Calculated properties

formula; case; theory; remark; IR intensity per cell with the field normal to the surface [km/mol]
α-cristobalite SiO2(101) with 4.9 single silanols per nm²; band of the antisymmetric Si-O stretch of O bonded to two Si (one mode per cell) at the reacting site after the step O-SiMe3* + SiCl4 → O-SiCl3* + SiMe3Cl (earlier: SiMe3(NMe2) binds at O-H and loses NMe2 as HNMe2), 1.6 nm² cell; r2SCAN+rVV10; "not checked against measurements; the product may have lower forms"; 380